r2SCAN shifted to the HSE06 gap+SOC run on Bi4Ca2Sr3 [P2_1/c] finished: zero-frequency electronic refractive index = 4.02, ion-clamped dielectric constant = 16.1, refractive index at a wavelength of 589 nm = 3.81, birefringence Δn at long wavelengths = 0.614, 589 nm birefringence = 0.244, threshold energy for direct absorption of 1 per micrometer = 0.41 eV
r2SCAN+U run on Zn4Ni5Te3O18 [C2/c] finished: Ni spin moment magnitude (with SOC) = 1.69 Bohr magnetons
r2SCAN run on Ni3Ca [R-3m] finished: Ca 3d PDOS at EF (states/eV/Ca atom) = 0.15, Ni 3d PDOS at EF (states/eV/Ni atom) = 0.73
r2SCAN+U run on Sr2NiSe3O9 [P-1] finished: maximum spin moment within an atomic sphere = 1.70 Bohr magnetons
r2SCAN run on ordered Mg0.5Zn2.5Rh2 [C2/m] finished: reflectance at 450 nm = 53 %, reflectance at 550 nm = 59 %, reflectance at 633 nm = 59 %, reflectance at 650 nm = 59 %
r2SCAN+rVV10 run on Ti2YNa3Te6 [C2/m] finished: calculated band gap with SOC = 0.00 eV
r2SCAN+rVV10 run on Fr2ReI6 [Fm-3m] finished: average Bader charge of Fr = 0.83 e, average Bader charge of Re = 1.03 e, average Bader charge of I = -0.45 e
r2SCAN shifted to the HSE06 gap+SOC run on Cu2BiYO2Se2 [P4mm] finished: calculated absorption onset relative to the band gap = 0.05 eV, threshold energy for direct absorption of 10 per micrometer = 1.97 eV, α_dir(589 nm) = 13 per μm, η_max of an ideal 0.5 μm thick solar cell (direct transitions only) = 31.2 %
HSE06 run on Cu2LiCs2Br6 [C2/m] finished: calculated energy band gap = 0.00 eV
r2SCAN run on Ce2SbON [I-4m2] finished: conduction-band effective mass = 28.00 m0
HSE06 run on MnCr2AsO8 [Cmmm] finished: calculated Eg (one spin channel) = 2.94 eV
r2SCAN+rVV10 run on Ca(NH3)2(BH4)2 [Pbcn] finished: G = 10.3 GPa, tensile modulus = 26.4 GPa, lateral contraction ratio ν = 0.29, density ρ = 1.11 g/cm3, bulk modulus = 20.6 GPa, universal anisotropic index = 0.26